Crystal	Symmetry	Method	Calculated bandgap energy [eV]	lab value
Ga4As3Sb	R3m	B3LYP	0.6	GaAs0.75Sb0.25 (alloy, F-43m): band gap 1.08 eV (film, 300 K, photoemission)